Computed values

Within r2SCAN molecular dynamics, the recoil ejection of Cl from the surface of Cl/Si(100)-(2×1) (two Cl per dimer, one on each atom) (kick along the outward normal to the Cl atom, which has 1 Cl-Si bond to the surface and is outermost, 1.18 nm² cell at 0 K, one trajectory after a recoil of 5.107 eV) is found to have a height gained by the chlorine atom after 10.14 fs of 0.51 Å, a height gained by the chlorine atom after 22.52 fs of 1.04 Å, a height gained by the chlorine atom after 38.04 fs of 1.57 Å, a height gained by the chlorine atom after 58.66 fs of 2.08 Å and a height gained by the chlorine atom after 82.51 fs of 2.53 Å.